With r²SCAN, we obtain for HfPd6Sn (space group P4/mmm) a net magnetic moment μ of 0.00 Bohr magnetons per atom.
With r2SCAN, with independent particles, we obtain for intermetallic Mn$_3$Pt$_7$ (space group C2/m) a film k at 365 nm of 3.40 and a thin-film refractive index (n) at λ = 365 nm of 2.21.
Calculations on a (0 1 0) slab of silver magnesium indium selenide AgMgInSe$_3$ (space group Cm) with r2SCAN+rVV10 yield a surface energy per unit area of 0.50 J/m2.
Calculations on Ag2MgSiTe4 (space group I-42m) with derived from AMSET without the carriers' screening of phonons (r2SCAN's bands fitted to HSE06's, with spin-orbit coupling), and from the phonons' Boltzmann equation (r2SCAN+rVV10) yield a maximum n-type thermoelectric figure of merit at 600 K (κ$_L$ scaled from 300 K) of 0.7.
Calculations on LaGaOSe2 (space group Pca21) with derived from AMSET without the carriers' screening of phonons (r2SCAN's bands fitted to HSE06's, with spin-orbit coupling), and from the phonons' Boltzmann equation (r2SCAN) yield a maximum n-type thermoelectric figure of merit at 900 K (κ$_L$ scaled from 300 K) of 0.112.
Calculations on the yttrium zirconium nitride Y$_2$ZrN$_3$ (space group C2/m) with r²SCAN yield a photon-energy span of the optically clear window above the lowest-lying plasmon mode of 0.71 eV, a width of the spectral range with hyperbolic behavior of 0.00 eV, a chroma of 52, a CIE L* of 34, a red–green coordinate a* of 46 and a b* of -24.
Calculations on Ti2GaSi3 (space group Amm2) with G0W0@r2SCAN yield an excited-electron lifetime at 2 eV from one-shot GW of 9.8 fs, a G₀W₀ IMFP for 2 eV electrons of 2.62 nm, a G₀W₀ IMFP for 5 eV electrons of 0.9 nm, a G0W0 hole lifetime at 2 eV of 9.0 fs and a G0W0 hole inelastic mean free path at 2 eV of 4.6 nm.
Calculations on Mg$_2$SnSiN$_4$ (space group I$\bar{4}$2m) with a model fitted to full electron-phonon transport (PBEsol, on bands fitted to HSE06's) yield a maximum p-type power factor (direction-averaged, from a model fitted to full matrix elements) of 13 μW/(cm K²).